| crystal | symmetry | functional | remark | net spin moment [Bohr magnetons per atom] |
|---|---|---|---|---|
| Ti4Cu3Li2Na3O12 | #189 | r2SCAN+U | - | 0.00 |
| α-gallium(III) nitride | - | hybrid DFT (HSE06) | - | 0.00 |
| Al2NaRbTe4 | #125 | r2SCAN+rVV10 | - | 0.00 |
| RhSeBr | #160 | vdW-DF-cx | - | 0.00 |
| PbRaSi | #31 | DFT (r2SCAN) | - | 0.00 |
| Cs4HgCdSn2 | P42/m | r2SCAN+rVV10 | - | 0.00 |
| Bi4Ti3O12 | R-3 | DFT (r2SCAN) | - | 0.00 |
| MgSb2 | P21/c | r2SCAN+rVV10 | - | 0.00 |
| Sc4Y2O9 | #185 | DFT (r2SCAN) | - | 0.00 |
| K3PtIn | P-6m2 | DFT (r2SCAN) | - | 0.00 |
| elpasolite BiNaCs2F6 | #225 | DFT (r2SCAN) | - | 0.00 |
| RuSi3B4C3 | #156 | DFT (r2SCAN) | the magnetic order is undecided | 0.03 |